| Formula | Case | Functional | Remark | Result |
|---|---|---|---|---|
| reaction (CH₃)₂NNH₂* → CH₃N(CH₂)NH₂* + H* on Rh(111) precovered with 1.3 hfac per nm² | 1.57 nm² cell, hfac: hexafluoroacetylacetonate | rev-vdW-DF2 | - | length of the breaking C-H bond in the transition state 1.42 angstrom; magnitude of the TS imaginary frequency with the slab atoms held fixed 830 cm-1; net QTAIM charge on the adsorbate in the transition state 0.34 e; ZPE difference between transition state and initial state -0.15 eV |
| elementary step CHCHCHCHCH* + O* → CHCHCCHCH* + OH* on Ir(100) | - | rev-vdW-DF2 | a lower path, on which other bonds change too, may exist | length of the breaking C-H bond in the transition state 1.32 angstrom; H···O distance in the TS geometry (bond making) 1.35 angstrom; magnitude of the TS imaginary frequency with the slab atoms held fixed 1432 cm-1; net QTAIM charge on the adsorbate in the transition state -1.14 e; ZPE difference between transition state and initial state -0.13 eV |
| reaction Zr(CH3CH(CH2)CH3)CpCl2* → Zr(CH3C(CH2)CH3)CpCl2* + H* on Al-terminated D023-ZrAl3(110) | - | rev-vdW-DF2 | the barrier may be too low, as DFT didn't follow the whole path | length of the breaking C-H bond in the transition state 1.71 angstrom; magnitude of the TS imaginary frequency with the slab atoms held fixed 495 cm-1; net QTAIM charge on the adsorbate in the transition state -0.93 e; ZPE difference between transition state and initial state -0.14 eV |
| elementary step Mo(CH₂CHCHCH₂)₃* + O* → Mo(CH₂CHCHCH₂)₂(CH₂CHCCH₂)* + OH* on Mo(110) | - | rev-vdW-DF2 | the barrier may be far too high, as the path may not begin at the reactant's lowest pose | length of the breaking C-H bond in the transition state 1.53 angstrom; H···O distance in the TS geometry (bond making) 1.17 angstrom; magnitude of the TS imaginary frequency with the slab atoms held fixed 1090 cm-1; net QTAIM charge on the adsorbate in the transition state -3.66 e; ZPE difference between transition state and initial state -0.12 eV |
| cleavage of (CH₃)₂NNH₂* into CH₃N(CH₂)NH₂* and H* on the (0001) face of ruthenium predosed with 3.1 Me-amd per square nanometre | 1.59 nm² cell, Me-amd: N,N'-dimethylacetamidinate | rev-vdW-DF2 | - | length of the breaking C-H bond in the transition state 1.44 angstrom; magnitude of the TS imaginary frequency with the slab atoms held fixed 957 cm-1; net QTAIM charge on the adsorbate in the transition state -0.12 e; ZPE difference between transition state and initial state -0.15 eV |
| elementary step CHNH* → CNH* + H* at the Al/Ru-terminated (110) surface of RuAl | - | rev-vdW-DF2 | - | length of the breaking C-H bond in the transition state 1.40 angstrom; magnitude of the TS imaginary frequency with the slab atoms held fixed 595 cm-1; net QTAIM charge on the adsorbate in the transition state -0.48 e; ZPE difference between transition state and initial state -0.21 eV |
| reaction Ti(N(CH3)2)3(Cp)* → Ti(cyclo[CCHCHCHCH])(N(CH3)2)3* + H* on Si-terminated C54-TiSi2(111) precovered with 8.8 Si per nm² | 1.82 nm² cell | rev-vdW-DF2 | the search may have missed a lower arrangement of the layer; the barrier may be too low, as DFT didn't follow the whole path | length of the breaking C-H bond in the transition state 1.42 angstrom; magnitude of the TS imaginary frequency with the slab atoms held fixed 830 cm-1; net QTAIM charge on the adsorbate in the transition state -0.85 e; ZPE difference between transition state and initial state -0.20 eV |